Computed values

Within DD-RSH-CAM, Ni in an interstitial position in wurtzite zinc oxide (P63mc) (remark: this charge state isn't settled) is found to have a distance from the Ni atom to its nearest neighbour, O (charge +4) of 2.04 Å and a distance from the Ni atom to its nearest neighbour, O (charge +2) of 2.03 Å.

Within DFT-r2SCAN, Ni at the Ti position in tausonite (strontium titanate) is found to have a distance from the Ni atom to its nearest neighbour, O (charge -2) of 2.03 Å and a displacement of the Ni atom from the lattice site (charge -2) of 0.00 Å.

Ni at the Ti position in anatase titanium dioxide was studied in DFT-r2SCAN, where its distance from the Ni atom to its nearest neighbour, O (charge +3) equals 1.75 Å, its displacement of the Ni atom from the lattice site (charge +3) equals 0.19 Å, its distance from the Ni atom to its nearest neighbour, O (charge +2) equals 1.84 Å, its displacement of the Ni atom from the lattice site (charge +2) equals 0.16 Å, its distance from the Ni atom to its nearest neighbour, O (charge -2) equals 1.98 Å and its displacement of the Ni atom from the lattice site (charge -2) equals 0.00 Å.

Ni at the Ti position in tetragonal perovskite barium titanate was studied in DD-RSH-CAM (remark: the perfect host is probably unstable at 0 K; this charge state isn't settled), where its distance from the Ni atom to its nearest neighbour, O (charge 0) equals 2.05 Å, its displacement of the Ni atom from the lattice site (charge 0) equals 0.23 Å, its distance from the Ni atom to its nearest neighbour, O (charge -1) equals 2.05 Å, its displacement of the Ni atom from the lattice site (charge -1) equals 0.11 Å, its distance from the Ni atom to its nearest neighbour, O (charge -2) equals 2.10 Å and its displacement of the Ni atom from the lattice site (charge -2) equals 0.09 Å.

Within DD-RSH-CAM, Ni at the Mg position in magnesium oxide (Fm-3m) is found to have a distance from the Ni atom to its nearest neighbour, O (charge +2) of 1.95 Å, a displacement of the Ni atom from the lattice site (charge +2) of 0.00 Å, a distance from the Ni atom to its nearest neighbour, O (charge +1) of 2.00 Å, a displacement of the Ni atom from the lattice site (charge +1) of 0.00 Å, a distance from the Ni atom to its nearest neighbour, O (charge 0) of 2.11 Å and a displacement of the Ni atom from the lattice site (charge 0) of 0.00 Å.

Within DFT-HSE06, Ni on Sn's site in rutile SnO2 (P42/mnm) is found to have a distance from the Ni atom to its nearest neighbour, O (charge -1) of 2.00 Å, a displacement of the Ni atom from the lattice site (charge -1) of 0.00 Å, a distance from the Ni atom to its nearest neighbour, O (charge -2) of 2.08 Å and a displacement of the Ni atom from the lattice site (charge -2) of 0.00 Å.

Ni in an interstitial position in t-hafnium oxide was studied in DFT-r2SCAN, where its distance from the Ni atom to its nearest neighbour, O (charge +3) equals 1.83 Å, its distance from the Ni atom to its nearest neighbour, O (charge +2) equals 1.99 Å and its distance from the Ni atom to its nearest neighbour, O (charge -2) equals 2.00 Å.